Computed values

According to DFT (PBEsol), ScZr3Pd12 (P4/mmm) has a DOS within ~0.4 eV of E$_{F}$ of 0.121 states/eV per atom.

At the HSE06 hybrid DFT level, a (100) slab of tetragonal Al$_{4}$PAs$_{2}$Sb (I$\bar{4}$2m, tetragonal) (slab thickness = 5.7 Å) shows an E$_{vac}$ − E$_{VBM}$ of 5.8 eV.

At the r2SCAN meta-GGA level, tetragonal ScSbTe (I4/mmm, tetragonal) shows an atomic volume of 26 A^3/atom.

At the r²SCAN+rVV10 level, a Ru dopant on an Al site in chalcopyrite AgAlTe$_{2}$ (1/10 substitution) shows a net spin magnetisation per cell of 1 μ_B and a largest atomic spin magnetic moment of 0.790 μ_B.

At the r²SCAN+D3(BJ) level, a sheet of ZrSnSe4 (Pmn21) (1 layer) shows a DOS within ~0.2 eV of E$_{F}$ of 0.147 states/eV per atom.

At the DFT (PBEsol) level, a neutral F vacancy (site 1 of 6) in a sheet of CaSb2F12 (30-atom cell) (remark: doubtful) shows an electron affinity of 7.1 eV.

According to OFR2, a neutral Hf-on-Pd antisite defect in monoclinic Hf$_{2}$ZrPd$_{4}$Si$_{4}$ (C2/m, monoclinic) (33-site supercell, all Δμ = 0 relative to the elemental phases) (remark: doubtful: it includes the strain energy of another functional's geometry) has a defect formation energy of 2.1 eV.

At the r²SCAN+D3(BJ) level, monoclinic Nb$_{9}$Te$_{4}$Se$_{2}$ (C2/m, monoclinic) shows a crystallographic density D$_{x}$ of 7.795 g cm⁻³, an average nearest-neighbor distance ⟨d$_{NN}$⟩ of 2.747 Å, an a of 14.68 Å, a b lattice parameter of 4.887 Å, a cell parameter along the c axis of 11.53 Å and a conventional unit-cell parameter β of 129.2 deg.

At the SevenNet-0 (machine-learned potential) level, rhombohedral RuNiCu$_{2}$ (R3m, rhombohedral) shows a frequency of the lowest Γ-point optical mode (negative values denote imaginary frequencies) of 68.40 cm⁻¹.

According to BEEF-vdW, a (110) slab of monoclinic Cs$_{2}$TaF$_{2}$Br$_{4}$ (C2/m, monoclinic) (slab thickness = 18.3 Å) has a work function of 3.7 eV.

At the EAM (force field) level, orthorhombic W$_{2}$PdPt$_{5}$ (C222, orthorhombic) shows a bulk modulus B of 219 GPa.

According to r2SCAN meta-GGA, orthorhombic Fe$_{5}$Ir (Cmmm, orthorhombic) has a DOS within ~0.2 eV of E$_{F}$ of 0.459 states/eV per atom, a spin polarization ratio near the Fermi energy of -16.21 % and a largest atomic spin magnetic moment of 2.794 μ_B.

According to HSE12s, SrCaIr2Si2 (P4mm) has a DOS within ~0.4 eV of E$_{F}$ of 0.399 states/eV per atom.

According to r2SCAN meta-GGA, orthorhombic Fe$_{4}$Co (Fmmm, orthorhombic) has an atomic volume of 12 A^3/atom.

At the HSE06 hybrid DFT level, a (010) slab of orthorhombic CsRbAuP (Ama2, orthorhombic) (slab thickness = 19.0 Å) (remark: doubtful: the gap is so narrow that the bands may be crossed or inverted) shows a calculated band gap of 0.1 eV.

According to PET-MAD-S 1.6 (machine-learned potential), a neutral C monovacancy (next to 3 Ta and 3 Ti) in trigonal TiTa$_{5}$Al$_{2}$C$_{4}$ (P$\bar{3}$m1, trigonal) (48-site supercell, all Δμ = 0 relative to the elemental phases) has a defect formation energy of 1.9 eV.

At the HSE12s+SOC level, a (11$\bar{2}$0) slab of trigonal SrCa$_{2}$Te$_{3}$ (P$\bar{3}$m1, trigonal) (slab thickness = 13.6 Å) shows a calculated direct band gap of 2.212 eV.

At the r2SCAN meta-GGA level, a (100) slab of tetragonal TaVGe (P4/nmm, tetragonal) (slab thickness = 7.1 Å) shows a γ$_{surf}$ of 2.5 J/m2.

At the DFT-LDA level, a sheet of monoclinic WSSe (Pm, monoclinic) (1-layer slab) shows a directionally averaged hole effective mass (harmonic mean) of 0.441 mₑ.

According to RS-DDH, a S dopant on an O site (site 1 of 3) in double perovskite Ca$_{2}$AlTaO$_{6}$ (1/24 substitution) has a calculated max. energy gap near E$_{F}$ of 5.643 eV and a calculated E$_{LUMO}$ − E$_{HOMO}$ of 5.643 eV.

At the HSE12s level, the (010) surface of Cs2PdS2 (Immm) (11.0 Å film) shows a calculated band gap of 1.7 eV.

According to BEEF-vdW, Zn substituting for Cu (site 1 of 2) in Cu2NiSnO4 (P2/m) (1 in 8) (remark: doubtful: the moment doesn't fit the electron count, so bands are partly filled on this k-mesh) has a net spin magnetisation per cell of 7.722 μ_B and a largest atomic spin magnetic moment of 1.512 μ_B.

At the HSE12s level, Re substituting for Fe in L12 Fe3Pt (Pm-3m) (1 in 24) (remark: doubtful: the run may have ended in a false, metastable or unconverged electronic or spin state) shows a DOS within ~0.4 eV of E$_{F}$ of 0.359 states/eV per atom and a spin polarization ratio near the Fermi energy of -34.51 %.

According to r2SCAN meta-GGA, a Nb dopant on a Zr site (site 3 of 3) in orthorhombic HfZr$_{5}$In$_{6}$ (Immm, orthorhombic) (1/15 substitution) has a DOS within ~0.4 eV of E$_{F}$ of 0.580 states/eV per atom.

According to HSE06 hybrid DFT, a neutral Hf monovacancy in a sheet of HfPtSe$_{2}$Te$_{2}$ (calculated in a cell of 36 atoms) has a work function of 5.4 eV.

At the HSE06 hybrid DFT level, a neutral Bi-on-La antisite defect (next to 2 Bi, 8 La and 2 Sn) in tetragonal La$_{6}$SnBi (P4/mmm, tetragonal) (calculated in a cell of 32 atoms) shows a DOS within ~0.4 eV of E$_{F}$ of 0.957 states/eV per atom.

According to PBEsol+DMFT, CrB-type MnB has a maximum PM-phase persistent d-shell moment of 1.262 μ_B and a maximum equal-time d-shell moment of 2.245 μ_B.

According to WC, a (010) slab of monoclinic GaAlBAs$_{3}$ (Cm, monoclinic) (slab thickness = 5.6 Å) has an E$_{vac}$ − E$_{VBM}$ of 5.1 eV.

At the MACE-MPA-0 (machine-learned potential) level, trigonal Y$_{2}$Pd$_{6}$In (P$\bar{3}$m1, trigonal) shows a bulk modulus B of 105 GPa.

At the HSE06 hybrid DFT level, a Hf dopant on a Ti site (site 2 of 2) in trigonal Ti$_{2}$AgAl$_{3}$ (P3m1, trigonal) (1/8 substitution) shows a DOS within ~0.4 eV of E$_{F}$ of 0.446 states/eV per atom.

At the HSE06+D3 level, a sheet of trigonal SrH$_{2}$S$_{2}$ (P$\bar{3}$m1, trigonal) (1-layer slab) shows an electron affinity of 1.1 eV.

At the r2SCAN meta-GGA level, a (001) slab of orthorhombic KTlCdSnTe$_{4}$ (I222, orthorhombic) (slab thickness = 12.7 Å) shows an E$_{vac}$ − E$_{VBM}$ of 5.7 eV.